First-principles data

Crystal & System & Theory & Remark & Result \\
\hline
InGaZnO4 quenched into the amorphous state at 270 K ps⁻¹ & O atom (neighbours Zn at 1.85 Å (which has 3 O), In at 2.03 Å (4 O), In at 2.22 Å (6 O); 3.19 Å from the defect) at an O vacancy (charge +2; the missing O was bonded to 2 In and 1 Zn; nearest metals Zn at 2.0 Å, In at 2.0 Å, In at 2.6 Å, Ga at 3.1 Å and Ga at 3.2 Å), spectral broadening 1 eV, measured ZnO peak used as the energy calibration standard & LAK with a full core hole on r2SCAN geometries & such values missed their lab check; a learned potential made the glass & leading-edge position of the O K-edge XAS at σ_abs = 0.25 Mb 530.73 eV; E_centroid (O K-edge XAS, 528–548 eV) 538.35 eV; E_peak (O K-edge XAS, peak 1 of 3) 533.7 eV; O K-edge absorption peak energy (2nd of 3 peaks) 539.7 eV; photon energy at the 3rd of 3 O K-edge absorption maxima 543.5 eV \\
amorphous In-Ga-Zn oxide (In:Ga:Zn = 2:1:3) & O atom (neighbours Zn at 1.96 Å (which has 4 O), In at 2.17 Å (6 O), In at 2.20 Å (6 O), In at 2.22 Å (6 O)), defect-free, quenched sample 1, 1 eV broadening, energy scale calibrated to ZnO's measured peak & r2SCAN with half a core hole & such values missed their lab check; a learned potential made the glass & leading-edge position of the O K-edge XAS at σ_abs = 0.25 Mb 531.78 eV; E_centroid (O K-edge XAS, 528–548 eV) 538.44 eV; E_peak (O K-edge XAS, peak 1 of 3) 533.8 eV; O K-edge absorption peak energy (2nd of 3 peaks) 539.1 eV; photon energy at the 3rd of 3 O K-edge absorption maxima 545.5 eV \\
amorphous In-Ga-Zn oxide (In:Ga:Zn = 3:2:1) & O atom (neighbours Ga at 1.83 Å (which has 4 O), In at 2.10 Å (6 O), In at 2.20 Å (6 O)), defect-free, quenched sample 2, 1 eV broadening, energy scale calibrated to ZnO's measured peak & r2SCAN with half a core hole & such values missed their lab check; a learned potential made the glass & leading-edge position of the O K-edge XAS at σ_abs = 0.25 Mb 531.97 eV; E_centroid (O K-edge XAS, 528–548 eV) 538.48 eV; E_peak (O K-edge XAS, peak 1 of 3) 534.4 eV; O K-edge absorption peak energy (2nd of 3 peaks) 538.3 eV; photon energy at the 3rd of 3 O K-edge absorption maxima 540.9 eV \\
amorphous In-Ga-O with In:Ga = 1:1 & O atom (neighbours Ga at 1.88 Å (which has 4 O), Ga at 1.98 Å (5 O), In at 2.20 Å (5 O), In at 2.61 Å (5 O); 2.25 Å from the defect) at an O vacancy (charge 0; the missing O was bonded to 3 In and 1 Ga; nearest metals In at 1.7 Å, In at 2.0 Å, In at 2.4 Å, Ga at 2.4 Å and Ga at 3.4 Å), spectral broadening 1 eV, measured ZnO peak used as the energy calibration standard & r2SCAN with half a core hole & such values missed their lab check; a learned potential made the glass & leading-edge position of the O K-edge XAS at σ_abs = 0.25 Mb 531.20 eV; E_centroid (O K-edge XAS, 528–548 eV) 538.52 eV; E_peak (O K-edge XAS, peak 1 of 4) 532.2 eV; O K-edge absorption peak energy (2nd of 4 peaks) 535.2 eV; photon energy at the 3rd of 4 O K-edge absorption maxima 538.2 eV; location of the 4th of 4 maxima in the O K-edge absorption cross-section 539.7 eV \\